| Formula | Symmetry | Case | Theory | Remark | Result |
|---|---|---|---|---|---|
| CCCHCHCHCHCO adsorbed on the Cu(111) surface | - | - | RPBE//rev-vdW-DF2 | the same calculation in rev-vdW-DF2 missed its lab check | reaction energy to form it from the gases CH4, H2O and H2 12.77 eV |
| Li + Si system (two neutral atoms in free space) | - | lowest-energy state found, separate α and β spatial orbitals | scalar-relativistic r²SCAN | - | N_α − N_β at R = 2 Å 3 |
| pristine MgO(100) | - | etch step *OH + *OH → *O + H2O(g) (H2O forming from OH and a neighbouring OH; once the site has reacted with 2 HBr), periodic slab with a lateral area of 1.41 nm² | HSE06-D3(BJ)//r²SCAN+rVV10 | the saddle covers only a later part of the step | computed HOMO–LUMO gap of the thin slab at the transition state, including surface states 3.88 eV |
| amorphous Si3N4 with 4.3 NH2 and 4.3 NH per nm² | - | HfI4 adsorbed on a full inhibitor layer of acetylacetone (enol) (bound by Hacac + NH2* → C5H7O2* + NH3; 3.4 per nm²), less one molecule per cell,, 1.16 nm² cell | transition-state theory on rev-vdW-DF2//r²SCAN+rVV10 | not checked against measurements; one patch of a glass that a learned potential made; the slab has a lower form; with estimated vibrations | Arrhenius E_a for molecular desorption at 250 °C 1.39 eV; common logarithm of k_des in s⁻¹ for the molecularly adsorbed species leaving intact at 150 °C 1.6; common logarithm of k_des in s⁻¹ for the molecularly adsorbed species leaving intact at 250 °C 4.8; common logarithm of k_des in s⁻¹ for the molecularly adsorbed species leaving intact at 350 °C 7.0 |
| 4H-SiC | P63mc | Cu on C's site, 4H polytype, quasi-cubic (k) C site, neutral, 3 unpaired electrons | DFT-PBEsol | its small supercell probably lowers the symmetry; from a small supercell, whose images affect the defect strongly | on-site spring constant k_min of copper in the most compliant direction 17.5 eV/Å²; on-site force constant of Cu along the intermediate principal axis 17.7 eV/Å²; on-site spring constant k_max of copper in the direction of greatest stiffness 17.8 eV/Å² |
| Si(110) surface with each topmost Si atom bonded to one H atom | - | etch step H2O2(g) → H2O (near the surface, with no covalent bond to it) + O (on the site's own Si and its neighbour Si), with the surface's Si-Si (the named bond) parted (the first reaction of H2O2 near the Si-Si chain bond of (*Si)(*SiH)SiF2; once the site has reacted with 1 HF), periodic slab with a lateral area of 1.25 nm² | transition-state theory on HSE06-D3(BJ)//r²SCAN+rVV10 | r2SCAN+rVV10 missed its lab check on barriers; another bond may react more easily | common logarithm of the rate in s⁻¹ per empty site for crossing the barrier from the gas at 1 Torr and 25 °C -4.7; common logarithm of the rate in s⁻¹ per empty site for crossing the barrier from the gas at 1 Torr and 250 °C -2.0; common logarithm of the rate in s⁻¹ per empty site for crossing the barrier from the gas at 1 Torr and 600 °C -0.3; log10(k/s⁻¹) for barrier crossing from the adsorbed state at 25 °C 1.5; log10(k/s⁻¹) for barrier crossing from the adsorbed state at 250 °C 5.8; log10(k/s⁻¹) for barrier crossing from the adsorbed state at 600 °C 8.1 |
| hydroxylated m-HfO2(-111) (2.3 terminal OH nm⁻², 2.3 bridging OH nm⁻²) | - | reaction O-MoCl4* + H2O → O-MoCl3(OH)* + HCl (co-reactant's ligand exchange; following O-H* + MoCl5 → O-MoCl4* + HCl; the grafted Mo is bonded to two O of the surface), 1.31 nm² slab cell | rev-vdW-DF2//r²SCAN+rVV10 | r2SCAN+rVV10 missed its lab check on barriers; a higher saddle may lie on the way; the barrier may be largely the molecule's release from another site | energy barrier measured from the adsorbed state 1.90 eV; TS energy vs. separated reactants 0.63 eV; E_a,rev (from adsorbed products) 0.49 eV |
| amorphous-phase TiO2 | - | reaction Ti-O + H2 → Ti-H + H-O of one molecule with one Ti-O bond, one representative bond of length 2.22 Å between the attacked Ti (bound to 6 O) and the departing O (bound to 4 Ti, at 101°, 109° and 141° to the bond) | r²SCAN on r²SCAN+rVV10 geometries | barely checked against measurements; a learned potential made the glass; other bonds change too; probably about 0.2 eV too low, to judge by coupled cluster on molecules; the search is unsure in glasses with a metal; reducing the cations instead may be far more favourable | barrier height from the molecule's lowest-energy configuration adjacent to the bond 1.80 eV |
| amorphous AlF3 model | - | reaction Al* + 3 F* + Al(CH3)3(g) → Al vacancy + AlF2(CH3)(g) + AlF(CH3)2(g) at a top Al atom (originally bonded to 5 F), lateral cell area of 1.39 nm² | r²SCAN+rVV10 | this method missed its lab check on which materials etch; one site of one small amorphous model | overall reaction energy per atom removed 3.99 eV |
| SiCl2CH3* → CH3* + SiCl2* on Si-terminated Mo3Si(110) | - | - | RPBE//rev-vdW-DF2 | not checked against measurements | ΔE_r (each adsorbed species calculated separately) 0.22 eV |
| amorphous multicomponent oxide with In, Ga and Zn cations in a mole ratio of 1:2:1 | - | O atom (bonded to 2 Ga and 1 Zn at 1.82 to 1.97 Å), quenched sample no. 3, free of defects | HSE06 on r²SCAN geometries | such values missed their lab check; a learned potential made the glass | NQCC C_Q for ¹⁷O 5.44 MHz |
| alpha-quartz SiO2 | - | Bi replacing Si, charge-state-specific ground-state geometry | DFT (r2SCAN) | the supercell may bias an open shell's anisotropy; not checked against measurements | rate of change of formation energy with (001) in-plane biaxial tensile strain at charge 0 -79 meV/%; strain derivative of the defect formation energy for uniaxial stress along [100] (tensile strain positive), charge state 0, minimum over defect orientations -60 meV/%; strain derivative of the defect formation energy for uniaxial stress along [100] (tensile strain positive), charge state 0, maximum over defect orientations 13 meV/% |
| amorphous InGaZnO4 quenched at 270 K/ps | - | Ga atom (with a share of the trapped electrons; neighbours O at 1.89, 1.90 and 1.91 Å; nearest metal Ga at 2.37 Å; 2.28 Å from the defect) at interstitial H (charge -1; as a hydroxyl; nearest metals Ga at 2.3 Å, Ga at 2.6 Å, In at 2.9 Å, Ga at 2.9 Å and Zn at 3.0 Å) | DFT (r2SCAN) | not checked against measurements; a learned potential made the glass; metals trap two of the electrons, and in HSE06 such forms are almost never as stable as charge +1; includes a lasting rearrangement of the glass; without the cell's charged background, about 0.2 eV higher per unit of positive charge; with the core hole its sign may differ | initial-state gallium 1s core-electron binding energy minus its mean value in the film without defects 0.39 eV; initial-state contribution to the Ga 1s binding energy shift, referenced to the same atom with no defect present -0.24 eV |
| AlNi | Pm-3m | Si replacing Ni, chemical potentials bounded by the elemental phases or spontaneous vacancy formation, competing compounds not considered | RPBE on r²SCAN geometries | not checked against measurements | defect formation energy of dissolved Si, Ni-rich chemical potentials, bulk Si reference 1.98 eV; defect formation energy of dissolved Si, Al-rich chemical potentials, bulk Si reference 0.94 eV |
| electron-induced dipolar dissociation of gaseous WF2Cl4 into Cl⁻ and WF2Cl3⁺ | - | - | B2GP-PLYP-D3(BJ)//ωB97X-D3(BJ) | not checked against measurements | thermochemical threshold at 0 K 7.53 eV |
| rutile SnO2 | P42/mnm | Ga on Sn's site next to a vacancy of O, in its lowest form at each charge | DD-r²SCAN | not checked against measurements | min eig(P_ij), elastic dipole tensor, q = +1, E_F − E_VBM = 0 (positive for expansion) -16.9 eV; median eigenvalue of P_ij for q = +1 and E_F = E_v (positive = lattice expansion) -3.6 eV; largest principal value of the elastic dipole tensor in charge state +1 with the Fermi level at the VBM (positive for lattice expansion) 5.9 eV |
| aqueous-phase water attack that cleaves the Si-O bond of a low-k carbon-doped oxide model (the Si(CH3)3-OSiH3 cluster) | - | neat H₂O, direct path not via an adduct, 3 added explicit H₂O | B3LYP-D4/C-PCM | this method missed its lab check | ΔG(lower → upper point) at T = 25 °C using the barrier-determining pair from ωB97M-V 150.3 kJ/mol |
| clean Mo(110) | - | full inhibitor layer of methanesulfonic acid (bound by MeSO3H → CH3SO3* + ½ H2), surface cell area 1.54 nm², 5.9 molecules nm⁻² | r²SCAN+rVV10 | - | Φ 3.28 eV |
| a C dangling bond (backed by three C, a C on a Si site of the top layer) near the interface of SiO2 on the polar faces of 4H-SiC (model 4) | - | 0.9 Å into the 4H-SiC from interface 1, the Si face, (0001), of 4H-SiC against SiO2, total charge 0, reaction: C• + H2 → C-H + H | r²SCAN + harmonic transition-state theory | one path at one site in one model; only H's modes are counted; no tunnelling; the same calculation in HSE06 missed its lab check | H/D KIE for the forward step at 125 °C 4.0; H/D KIE for the forward step at 400 °C 2.7; reverse H/D kinetic isotope effect at 125 °C 3.2; reverse H/D kinetic isotope effect at 400 °C 2.2 |
| Al on Hf's site in a stack of monoclinic HfO2(010) between TiN(001) electrodes with 3.7 more O per nm² | - | 3.3 Å from the electrode's outer plane at interface 1, in the monoclinic HfO2, at a site bonded to 6 O, 9.4×10¹³ per cm² | DFT-PBEsol | one site in one model; not checked against measurements | E_form at the electrode's E_F, chemical potentials from fcc Al and hcp Hf 1.70 eV |
| clean TiN(100) surface | - | C atom (in C9H24HfN3; bonded to 3 H and N; one of 3 alike) of the adsorbed product of the step Hf(NEtMe)4 → Hf(NEtMe)3* + NEtMe*, θ = 0.86 nm⁻² | r²SCAN ΔSCF on r²SCAN+rVV10 geometries | its lab check passed, but had no case like this; the product may have lower forms; the hole is probably overscreened in this small cell | Fermi-referenced C 1s XPS binding energy calibrated to a single measured peak 286.72 eV |
| aqueous [MoO3(C6H5O)]⁻ | - | tetrahedral, singlet, ligand bound by 1 phenolic O; ligand, in any protonation state: phenolate | B3LYP-D4/C-PCM with no outer waters | - | bond length from Mo to the ligand's phenolic O 1.917 Å; Mo–O(oxido) bond length 1.737 Å |
| amorphous multicomponent oxide with In, Ga and Zn cations in a mole ratio of 3:1:2 | - | Ga atom (bonded to 5 O; 3.82 Å from the defect) at an O vacancy holding one H (charge +1; as H on metal; the missing O was bonded to 3 In and 1 Zn; nearest metals Zn at 2.0 Å, In at 2.2 Å, In at 2.5 Å, In at 2.5 Å and In at 3.6 Å) | DFT (r2SCAN) | not checked against measurements; a learned potential made the glass; without the cell's charged background, about 0.2 eV higher per unit of positive charge; with the core hole its sign may differ | initial-state gallium 1s core-electron binding energy minus its mean value in the film without defects -0.15 eV; initial-state contribution to the Ga 1s binding energy shift, referenced to the same atom with no defect present 0.18 eV |
| polar orthorhombic (Pca21) HfO2 with Ce on 3.12% of the cation sites | - | stress-free, one quasi-random Hf31CeO64 cell, uniform polarization reversal through the tetragonal structure | DFT (LDA) | the same calculation in r2SCAN+rVV10 missed its lab check; real films switch at far lower fields | theoretical intrinsic coercivity from the steepest slope of the polarization-reversal path, forward 17.9 MV/cm; intrinsic coercive field from max. dE/dP along the path, backward switching 17.9 MV/cm |